When a cadmium substitutional on titanium (Cd<sub>Ti</sub>) in tetragonal PTO (space group P4mm, tetragonal) (1 of 8 replaced) is calculated with HSE (remark: doubtful: it includes the strain energy of another functional's geometry), the energy of substitution is 10.11 eV.
When the (110) surface of Ir2ZnAl (space group Fm-3m) (6.3 Å film) is calculated with WC (remark: doubtful), the near-Fermi-level density of states (DOS, window half-width ≈ 0.2 eV) is 0.716 states/eV per atom.
When a cadmium substitutional on palladium (Cd<sub>Pd</sub>) in AgPd<sub>2</sub>Y<sub>4</sub> (space group R-3m, rhombohedral) (1 of 8 replaced) is calculated with r²SCAN+rVV10, the near-Fermi-level density of states (DOS, window half-width ≈ 0.4 eV) is 0.750 states/eV per atom.
We ran MACE-MPA-0 (machine-learned potential) on perovskite BiO<sub>3</sub>Rh(0 0 1) surface (film thickness 8.0 Å) and found that its surface energy per unit area is 0.79 J/m^2.
When PS<sub>2</sub>Y<sub>3</sub> (space group C2/m, monoclinic) is calculated with r²SCAN, the V/N is 21.8 Å³ per atom.
We ran r²SCAN on In substituting for Au (next to 6 Sb) in Au4GeSb3 (space group Pm-3m) (1 in 16) and found that its near-Fermi-level density of states (DOS, window half-width ≈ 0.4 eV) is 0.409 states/eV per atom.
We ran r²SCAN on CHf<sub>2</sub>Zn(10-10) surface (space group P6<sub>3</sub>/mmc, hexagonal) (film thickness 11.2 Å) and found that its workfunction is 3.89 eV.
We ran DFT-LDA on In6Ga4As3P5Sb2 (space group Cm) (remark: doubtful: it includes the strain energy of another functional's geometry) and found that its formation energy from the elements is -0.16 eV per atom.
We ran PET-MAD-S 1.6 (machine-learned potential) on a neutral missing selenium atom (v<sub>Se</sub>) (site 1 of 4) in Pt<sub>2</sub>SSe<sub>2</sub>Te (space group Pm, monoclinic) (supercell size: 24 atoms, reference: pure elements) (remark: doubtful: it includes the strain energy of another functional's geometry) and found that its defect formation energy is 2.29 eV.
When a beryllium substitutional on magnesium (Be<sub>Mg</sub>) in magnesium metasilicate post-perovskite (space group Cmcm, orthorhombic) (1 of 6 replaced) is calculated with HSE, the computed largest eigenvalue gap in the neighborhood of the Fermi level is 6.781 eV and the computed gap between the highest occupied and lowest unoccupied levels is 6.781 eV. In experiments on undoped MgSiO3 (enstatite, Pbca), the band gap is 8.8 eV (300 K, normal-incidence specular reflectance).
We ran HISS on In<sub>3</sub>Sn (space group Pm-3m, cubic) and found that its computed E<sub>gap</sub> is 0.00 eV. Experiment gives In3Sn (I4/mmm) a band gap of 0 eV (a metal, no gap).
We ran WC on HfGe2SiO8 (space group Immm) (remark: doubtful: it includes the strain energy of another functional's geometry) and found that its formation energy from the elements is -2.32 eV per atom.
When the (1 1 1) surface of platinum digermanide (PtGe<sub>2</sub>) (space group Fm-3m, cubic) (film thickness 10.4 Å) is calculated with optB88-vdW, the surface energy per unit area is 0.70 J/m^2.
We ran rev-vdW-DF2 on mercuric selenide (HgSe) (space group C2, monoclinic) (remark: doubtful) and found that its cell length a is 7.479 angstrom, its unit cell dimension b is 4.318 angstrom, its mean nearest-neighbour (NN) spacing is 2.572 angstrom and its average distance from Hg to its 2 nearest neighbors is 2.573 angstrom.
We ran SCAN+rVV10 on a nanosheet of Bi<sub>2</sub>PbPo<sub>4</sub> (space group R-3m, rhombohedral) (layer count 1) and found that its computed minimum direct band gap is 0.632 eV.
We ran HSE on a neutral missing oxygen atom (v<sub>O</sub>) (site 4 of 4) in Mg<sub>5</sub>O<sub>8</sub>Zn<sub>3</sub> (space group P2/m, monoclinic) (supercell size: 32 atoms, reference: pure elements) (remark: doubtful: it includes the strain energy of another functional's geometry) and found that its defect formation energy is 5.84 eV.
When Ce<sub>2</sub>Mg<sub>4</sub>NiPt (space group Pm, monoclinic) is calculated with mBEEF, the largest on-site spin moment is 0.935 Bohr magnetons.
We ran HSE on a neutral missing beryllium atom (v<sub>Be</sub>) (site 1 of 2) in BeCdMg<sub>2</sub>S<sub>4</sub> (space group R3m, rhombohedral) (periodic cell with 64 atoms) and found that its average outward displacement of the defect's nearest neighbors is 0.329 angstrom and its max. displacement of host atoms is 0.446 angstrom.
We ran r²SCAN+D3(BJ) on a gallium substitutional on copper (Ga<sub>Cu</sub>) (site 1 of 2) in kesterite CZTSe (1 of 8 replaced) (remark: doubtful) and found that its energy of substitution is 0.73 eV.
When LaMnP<sub>2</sub>Ru(1 0 0) surface (space group I-4m2, tetragonal) (film thickness 10.0 Å) is calculated with DFT-LDA, the magnetic moment per atom is 0.17 μB/atom.
We ran r²SCAN on a neutral oxygen vacancy defect (Vac_O) (2-fold site) in BaCaTa2O6 (space group P4/mmm) (30-atom cell) and found that its average outward displacement of the defect's nearest neighbors is -0.581 angstrom and its max. displacement of host atoms is 0.581 angstrom.
We ran PBEsol+DMFT on Co2Ag2CuRu (space group C2/m) and found that its maximum long-time d-shell magnetic moment in the paramagnetic phase is 1.414 Bohr magnetons, its maximum instantaneous local moment of a d shell is 1.809 Bohr magnetons and its mass enhancement m*/m is 2.769.
We ran DFT-LDA on the (100) surface of CaAlSi (space group I41md) (8.4 Å film) and found that its near-Fermi-level density of states (DOS, window half-width ≈ 0.2 eV) is 0.522 states/eV per atom.
When Ru substituting for Co in Zr3Co2PtAl3 (space group P-62m) (1 in 6) is calculated with GGA-PBEsol, the near-Fermi-level density of states (DOS, window half-width ≈ 0.4 eV) is 0.606 states/eV per atom.
We ran DFT-LDA on BIr<sub>2</sub>Zn<sub>2</sub> (space group P4/mbm, tetragonal) and found that its near-Fermi-level density of states (DOS, window half-width ≈ 0.2 eV) is 0.384 states/eV per atom.
We ran TASK on a lithium substitutional on silicon (Li<sub>Si</sub>) in Ir<sub>2</sub>Si (space group Pnma, orthorhombic) (1 of 8 replaced) and found that its near-Fermi-level density of states (DOS, window half-width ≈ 0.4 eV) is 0.415 states/eV per atom.
We ran r²SCAN on a bismuth substitutional on sulfur (Bi<sub>S</sub>) in orthorhombic AgCNS (1 of 8 replaced) and found that its energy of substitution is 2.09 eV.
We ran r²SCAN on Cu<sub>2</sub>Pt(0 0 1) surface (space group I4<sub>1</sub>/amd, tetragonal) (film thickness 16.7 Å) and found that its surface energy per unit area is 1.88 J/m^2.
We ran r²SCAN on neutral antisite rhodium on the magnesium sublattice (Rh<sub>Mg</sub>) (next to 3 Cu) in Ba<sub>4</sub>CuMg<sub>2</sub>Rh (space group P-6m2, hexagonal) (supercell size: 32 atoms, reference: pure elements) (remark: doubtful) and found that its defect formation energy is -0.87 eV.
We ran GGA-PBEsol on the (1 1 0) surface of germanium ditelluride (GeTe<sub>2</sub>) (space group I-42d, tetragonal) (film thickness 16.4 Å) and found that its mean nearest-neighbour (NN) spacing is 2.613 angstrom, its slab thickness between the outermost nuclei is 14.44 angstrom and its shortest interatomic distance d<sub>min</sub> is 2.590 angstrom.
We ran HSE on a gold substitutional on aluminum (Au<sub>Al</sub>) in D019 trititanium aluminide (1 of 6 replaced) (remark: doubtful: it includes the strain energy of another functional's geometry) and found that its energy of substitution is 0.71 eV.
We ran r²SCAN on Sr3Au2Sn2 (space group C2/m) and found that its cell length a is 11.92 angstrom, its unit cell dimension b is 4.753 angstrom, its c lattice constant is 8.081 angstrom, its ρ is 6.876 g/cc, its mean nearest-neighbour (NN) spacing is 3.022 angstrom and its cell angle beta (conventional cell) is 109.3 °.